DFT results

We ran r2SCAN on the 121Sb Mössbauer resonance in Ca2Au4Ga3Sb [P-4m2, No. 115] and found that its isomer shift against InSb (Sb) is -0.95 mm/s, its quadrupole coupling (Sb) is 3.26 mm/s, its field gradient Vzz (Sb) is -7.43 ×10²¹ V/m² and its field gradient's asymmetry (Sb) is 0.00.
We ran HSE06 on Cu11Mg4O15 [Pm, No. 6] and found that its calculated band gap is 3.15 eV.
We ran r2SCAN on Mg3Pd2In2 [R-3m, No. 166] and found that its volume is 19.2 Å³/atom.
We ran r²SCAN+rVV10 shifted to the HSE06 gap on NaLaSe2 [R-3m, No. 166] and found that its refractive index at long wavelengths is 2.35, its electronic permittivity is 5.51, its refractive index at 589 nm is 2.51, its birefringence at long wavelengths is 0.125, its birefringence at 589 nm is 0.156 and its Abbe number is 10.
We ran r2SCAN on ScNiCuGa [F-43m, No. 216] and found that its absorption of a small sphere in water (400 to 700 nm) is 21 μm²/μm³ and its absorption of a small sphere in water (700 to 1350 nm) is 6.0 μm²/μm³.
When Y12Si5S28 [P1, No. 1] is calculated with r2SCAN, the electrons per atom (filled shells, Y 4d) is 1.7, the electrons per atom (filled shells, Si 3p) is 2.2, the electrons per atom (filled shells, S 3p) is 4.7 and the band centre from the valence band top (filled shells, S 3p) is -2.35 eV.
When C4H4Br4O4Pb3 [Pbcn] is calculated with r²SCAN+rVV10 shifted to the HSE06 gap, the refractive index at 589 nm (along a) is 2.19, the refractive index at 589 nm (along b) is 2.19 and the refractive index at 589 nm (along c) is 2.21.
We ran r2SCAN on Ti6MnSe2 [P-62m] and found that its width of hyperbolic range is 0.00 eV and its mean interband ε2 from 800 to 2500 nm is 46.
When La3Ni7Ag2 [R-3m] is calculated with r2SCAN, the mean Bader basin volume (La) is 20.1 Å³, the mean Bader basin volume (Ni) is 14.6 Å³ and the mean Bader basin volume (Ag) is 17.4 Å³.
When NiPt12Cu3 [P4/mmm] is calculated with r2SCAN, the mean Bader basin volume (Ni) is 9.8 Å³, the mean Bader basin volume (Pt) is 15.9 Å³ and the mean Bader basin volume (Cu) is 9.9 Å³.
We ran r2SCAN on BaPd2Al9 [P6/mmm, No. 191] and found that its absorption of a small sphere in water (400 to 700 nm) is 9.8 μm²/μm³ and its absorption of a small sphere in water (700 to 1350 nm) is 3.8 μm²/μm³.
We ran r2SCAN on La3Rh2Ag2Si4 [Immm, No. 71] and found that its reflectance (450 nm) is 42 %, its reflectance (550 nm) is 43 %, its reflectance (633 nm) is 44 % and its reflectance (650 nm) is 44 %.